## Ti6CoPt (I4/mmm), -2% biaxial strain in the (001) plane
DFT (r2SCAN) results
ε⊥ (normal to the (001) plane): 2.786 %